compound  symmetry  theory  excess enthalpy over a mechanical mixture of C2/c VPdAu and C2/c VPdAg [meV atom⁻¹]
V₂Pd₂AgAu  #5  PET-OMat-S (machine-learned potential)  -3.294